DFT (r2SCAN) predicts that In5AlP4Sb2 (P1) has a lattice constant a of 4.284 Å, a lattice constant b of 7.409 Å and a lattice constant c of 11.33 Å.